Crystal	System	Method	Remark	Binding energy (positive if bound) relative to interstitial H 0.4 Å into the amorphous Al2O3 (Fermi level at the CBM of monolayer WSe2) [eV]
a Se vacancy with added H near the interface of amorphous Al2O3 on monolayer WSe2	1.6 Å into the monolayer WSe2 from interface 1	HSE06+D3(BJ)	one site in one model; includes a wider rearrangement of the stack; not checked against measurements	0.48